DFT results

tetragonal (P42/nmc) ZrO2 with Y on 12.5% of the cation sites, Ce on 6.25% of the cation sites and compensating vacancies on 3.12% of the O sites, stress-free, one quasi-random Zr26Y4Ce2O62 cell
functional: r2SCAN+rVV10
remark: the tetragonal cell is distorted, and is tetragonal only on average
average Z*_Born(Y): 3.99 e
average Z*_Born(Zr): 5.41 e
average Z*_Born(Ce): 5.28 e
average Z*_Born(O): -2.70 e

polar orthorhombic (Pca21) ZrO2 with Y on 6.25% of the cation sites and compensating vacancies on 1.56% of the O sites, (001) film at -2% biaxial strain, one quasi-random Zr30Y2O63 cell
functional: r2SCAN+rVV10
average Z*_Born(Y): 4.01 e
average Z*_Born(Zr): 5.35 e
average Z*_Born(O): -2.67 e

Y+P co-substituted HfO2 with the tetragonal P42/nmc structure (cation-site fractions: 9.38% Y, 9.38% P), stress-free, one quasi-random Hf26Y3P3O64 cell
functional: r2SCAN+rVV10
remark: the tetragonal cell is distorted, and is tetragonal only on average; the cell is held, and may deform if free
average Z*_Born(Y): 3.97 e
average Z*_Born(Hf): 5.19 e
average Z*_Born(P): 4.07 e
average Z*_Born(O): -2.48 e

polar orthorhombic (Pca21) Hf0.5Zr0.5O2 with Y on 3.12% of the cation sites, Ga on 3.12% of the cation sites and compensating vacancies on 1.56% of the O sites, stress-free, one quasi-random Hf15Zr15YGaO63 cell
functional: r2SCAN+rVV10
average Z*_Born(Y): 3.99 e
average Z*_Born(Hf): 5.22 e
average Z*_Born(Zr): 5.29 e
average Z*_Born(Ga): 3.44 e
average Z*_Born(O): -2.62 e